With GGA-PBEsol, we obtain for HgMg4STe4 in R3m (remark: without LO-TO splitting) a top optical phonon of 355 cm-1. Calculations on Ag3NbS2Te2 in C2, No. 5 with r²SCAN (remark: without LO-TO splitting) yield a top optical phonon of 397 cm-1. Calculations on MgO2 in Pa-3 (-0.5% biaxial strain in the (001) plane) with PBEsol+D3(BJ) (remark: without LO-TO splitting) yield a top optical phonon of 918 cm-1. With rev-vdW-DF2, we obtain for KOTl in R-3m, No. 166 (remark: without LO-TO splitting) a top optical phonon of 349 cm-1. With GGA-PBEsol, we obtain for ordered InAs0.4Sb0.6 in R3m, No. 160 (+1.5% equibiaxial strain in (11-20)) (remark: without LO-TO splitting) a top optical phonon of 200 cm-1. With PET-OMat-S (machine-learned potential), we obtain for Co4Cr3Ge2 in P-3m1, No. 164 (remark: without LO-TO splitting) a top optical phonon of 265 cm-1. Calculations on Ba2In2O5 in Ima2 (-1% biaxial strain in the (001) plane) with GGA-PBEsol (remark: without LO-TO splitting) yield a top optical phonon of 635 cm-1. Calculations on GeNiO3 in R3c, No. 161 with HSE (remark: not the ground state; without LO-TO splitting) yield a top optical phonon of 755 cm-1. Calculations on TiSiC2 in P63mc (at 5 GPa) with r²SCAN (remark: without LO-TO splitting) yield a top optical phonon of 838 cm-1. Calculations on AlLi2 in Cmcm, No. 63 (using the Li2Ga cell parameters) with SevenNet-0 (machine-learned potential) (remark: without LO-TO splitting) yield a top optical phonon of 393 cm-1. With MACE-MPA-0 (machine-learned potential), we obtain for Br6CaInNaSr in R3, No. 146 (remark: without LO-TO splitting) a top optical phonon of 169 cm-1. Calculations on HfLa2O7Zr in Cm, No. 8 (at a pressure of 5 GPa) with r²SCAN (remark: without LO-TO splitting) yield a top optical phonon of 667 cm-1. With GGA-PBEsol, we obtain for Al2ZnZr in P4/mmm, No. 123 (remark: without LO-TO splitting) a top optical phonon of 332 cm-1. With GGA-PBEsol, we obtain for AlLi3 in Fm-3m, No. 225 (remark: without LO-TO splitting) a top optical phonon of 388 cm-1. Calculations on NaSrAlF6 in P312 with optB88-vdW (remark: without LO-TO splitting) yield a top optical phonon of 541 cm-1. With rVV10, we obtain for NbS2Se2W in R3m, No. 160 (remark: without LO-TO splitting) a top optical phonon of 385 cm-1. Calculations on Al5As2Sb3 in I-4m2 with GGA-PBEsol (remark: without LO-TO splitting) yield a top optical phonon of 352 cm-1. Calculations on Ba2CaNbO6 in C2/m, No. 12 (uniaxial [100] strain of -1.5%) with GGA-PBEsol (remark: without LO-TO splitting) yield a top optical phonon of 740 cm-1. Calculations on BaCF in C2/m, No. 12 (+2.4% equibiaxial strain in (001)) with r2SCAN+D3(BJ)-ATM (remark: without LO-TO splitting) yield a top optical phonon of 1908 cm-1. Calculations on Mg2AuSn in P4/mmm with GGA-PBEsol (remark: without LO-TO splitting) yield a top optical phonon of 245 cm-1. With SevenNet-l3i5 (machine-learned potential), we obtain for NiPt in R-3m, No. 166 (-1% equibiaxial strain in (11-20)) (remark: without LO-TO splitting) a top optical phonon of 278 cm-1. With GGA-PBEsol, we obtain for AlH6La in Fm-3m, No. 225 (remark: without LO-TO splitting) a top optical phonon of 1865 cm-1. Calculations on Hg2Se3TeZn2 in Cm, No. 8 (+2.4% equibiaxial strain in (001)) with GGA-PBEsol (remark: without LO-TO splitting) yield a top optical phonon of 202 cm-1. Calculations on Hf2N6TiZr3 in P-62m, No. 189 with SevenNet-l3i5 (machine-learned potential) (remark: without LO-TO splitting) yield a top optical phonon of 725 cm-1. With HSE, we obtain for CrV4W in P4/mmm, No. 123 (remark: without LO-TO splitting) a top optical phonon of 316 cm-1. With MEAM (force field), we obtain for NiV4 in C2/m, No. 12 (-1.5% equibiaxial strain in (001)) (remark: without LO-TO splitting) a top optical phonon of 333 cm-1. Calculations on CdCuPd2 in Fm-3m, No. 225 with HSE (remark: without LO-TO splitting) yield a top optical phonon of 187 cm-1. Calculations on CsBrF2 in Pnnm (at 6 GPa) with GGA-PBEsol (remark: without LO-TO splitting) yield a top optical phonon of 455 cm-1. Calculations on CdSc2SeTe3 in P1, No. 1 with LDA (remark: without LO-TO splitting) yield a top optical phonon of 281 cm-1. Calculations on CoRhTaZn in I-4m2, No. 119 with GGA-PBEsol (remark: without LO-TO splitting) yield a top optical phonon of 229 cm-1. With r2SCAN+D3(BJ), we obtain for As2Hg3I2 in C2/m, No. 12 (at a pressure of 1 GPa) (remark: without LO-TO splitting) a top optical phonon of 229 cm-1. With GGA-PBEsol, we obtain for Ni2TeY2 in P-6m2, No. 187 (-1% equibiaxial strain in (0001)) (remark: without LO-TO splitting) a top optical phonon of 276 cm-1.